Calculations on the reaction O-H* + Hf(MeCp)2Me(OMe) → O-Hf(MeCp)2(OMe)* + CH4 (first ligand exchange) on alpha-cristobalite SiO$_{2}$ (101) surface, single silanol coverage 4.9 /nm² (lateral cell area of 1.63 nm²) with r²SCAN+rVV10 yield a length of the newly formed Hf-O bond in the product of 1.97 Å.